Q: What does optB86b-vdW give for a ZrSSe (S-Zr-Se from the bottom) on SnSe2 bilayer in AbC BcA stacking (bottom-up stacking notation, uppercase anions, strained into a commensurate 1×1 cell) (remark: not checked against measurements; sensitive to the choice of valence shells)?
A: The total energy relative to the AbC AbC-stacked bilayer is 18.72 meV per unit cell and the perpendicular distance between facing atomic planes of neighbouring layers is 3.092 angstrom.

Task: estimate the HSE06-D3(BJ) on r2SCAN+rVV10 geometries result for a PtSSe (S-Pt-Se from the bottom) on HfS2 bilayer in AbC BcA stacking (bottom-up stacking notation, uppercase anions, strained into a commensurate 1×1 cell) (remark: not checked against measurements; sensitive to the layer spacing, which this method didn't relax).
Answer: total energy relative to the AbC AbC-stacked bilayer 36.88 meV per unit cell